Computed values

Q: What does HSE06 give for vanadium (V, which isn't a vacancy) on Al's site in CuAu-ordered GaAlAs2 [P-4m2] (an ordered alloy)?
A: The distance from the V atom to its nearest neighbour, As (charge -1) is 2.50 Å and the displacement of the V atom from the lattice site (charge -1) is 0.14 Å.